Calculations on Ag4Ge2S4TeSe in Cm (-1% biaxial strain in the (001) plane) with r2SCAN yield an electron effective mass m* of 0.14 m₀.
Calculations on In2B2PAs3 in Cm (-0.75% biaxial strain in the (010) plane) with HSE06 yield a computed minimum direct band gap of 0.445 eV.